First-principles data

Formula  Symmetry  Functional  Result
monoclinic InRbCs2Cl4  P2/m  r2SCAN+rVV10  energy above hull 79 meV/atom; cohesive energy 3.23 eV/atom; density 3.40 g/cm³
tetragonal MnRb2Cl2F2  I4/mmm  r2SCAN+U  bulk modulus 30 GPa
Ta4Ru5Rh  C2/m  r²SCAN  mean Bader charge (Ta) 1.36 e; mean Bader charge (Ru) -0.90 e; mean Bader charge (Rh) -0.94 e
C28H36S2  P-1  r2SCAN+rVV10  energy above hull 76 meV/atom; cohesive energy 4.74 eV/atom; density 1.31 g/cm³
tetragonal Zn5Cu4Ti  P4/mmm  r²SCAN  elastic constant (C11) 167 GPa; elastic constant (C12) 101 GPa; elastic constant (C13) 121 GPa; elastic constant (C33) 150 GPa; elastic constant (C44) 104 GPa; elastic constant (C66) 78.2 GPa
tetragonal CdAg2SiSe4  I-42m  r2SCAN+rVV10  electron mass (in the ab plane) 0.12 m_e; electron mass (along c) 0.16 m_e
tetragonal Rh2AsO6  P42/mnm  r²SCAN  nearest neighbours (As–O) 1.85 Å; nearest neighbours (Rh–O) 1.97 Å
monoclinic ScBa2F8  C2/m  r²SCAN  quadrupole coupling size (Sc) 57.2 MHz; highest NQR line (Sc) 12.2 MHz
orthorhombic SnRh8Sb2  Immm  r²SCAN  mean Bader basin volume (Rh) 15.9 Å³; mean Bader basin volume (Sn) 14.0 Å³; mean Bader basin volume (Sb) 17.6 Å³
tetragonal MnB2H8  I41/acd  r²SCAN  shear modulus 14.8 GPa; Young's modulus 38.1 GPa; Poisson ratio 0.29; density 1.59 g/cm³; hydrostatic bulk modulus 29.4 GPa; universal anisotropy index 0.98
tetragonal AlAuTi2  P4/mmm  r²SCAN  states at Fermi level with spin-orbit coupling 0.53 per eV per atom
monoclinic Pt7RhB3  Cm  r²SCAN  unscreened plasma energy of free electrons 5.11 eV; least unscreened plasma energy over polarisations 4.48 eV; lowest plasmon 22.79 eV; plasmonic quality −ε1/ε2 at 633 nm 0.28; sunlight absorbed by an opaque piece 35 %; daylight through a 10 nm film 25 %
tetragonal Ba2Sb4SiS10  P42/mbc  r2SCAN+rVV10  hole mass (in the ab plane) 1.2 m_e; hole mass (along c) 0.76 m_e
rhombohedral Pu3SrK4O12  R-3  r2SCAN+U  energy above hull 3 meV/atom; density 6.08 g/cm³
orthorhombic Zn3Pt13  Amm2  r²SCAN  computed band gap with spin-orbit coupling 0.00 eV
tetragonal Ag2Sc3  P4/mmm  r²SCAN  formation energy -0.2 eV/atom
orthorhombic RhSmO3  Pnma  r²SCAN  distance to the next valence band 0.15 eV
C30H24F6N8O8S2Zn  P-1  r2SCAN+rVV10  formation energy -0.4 eV/atom
monoclinic NiCaP4O12  C2/c  r2SCAN+U  field gradient Vzz (Ca) 1.89 ×10²¹ V/m²; field gradient's asymmetry (Ca) 0.90; quadrupole coupling size (Ca) 1.86 MHz; highest NQR line (Ca) 0.365 MHz; field gradient Vzz (Ni) -1.55 ×10²¹ V/m²; field gradient's asymmetry (Ni) 0.23
triclinic C20H28N6O6S2  P-1  r2SCAN+rVV10 shifted to the HSE06 gap  onset of direct absorption at 1 per μm 3.82 eV; computed onset above band gap 0.01 eV; onset of direct absorption at 10 per μm 4.23 eV; direct absorption at 589 nm 0.00 per μm; efficiency of an ideal solar cell 0.5 μm thick by direct absorption 0.2 %
monoclinic In2SiF8  C2/m  r2SCAN+rVV10  mean Bader basin volume (In) 16.0 Å³; mean Bader basin volume (Si) 2.3 Å³; mean Bader basin volume (F) 14.7 Å³
Ti4ZnGa3  Fmmm  r²SCAN  nearest neighbours (Ti–Ga) 2.77 Å; nearest neighbours (Zn–Ga) 2.78 Å
hexagonal CuGd3SiS7  P63  r²SCAN  bulk over shear modulus 1.89; longitudinal sound speed 4.84 km/s; transverse sound speed 2.70 km/s; mean sound speed 3.01 km/s; Debye temperature 327 K; minimum lattice thermal conductivity 0.76 W/(m K)
NaSm2IrO6  P21/c  r2SCAN shifted to the HSE06 gap  refractive index at long wavelengths 2.45; electronic permittivity 6.01; refractive index at 589 nm 1.96; birefringence at long wavelengths 0.378; birefringence at 589 nm 1.765; onset of direct absorption at 1 per μm 1.52 eV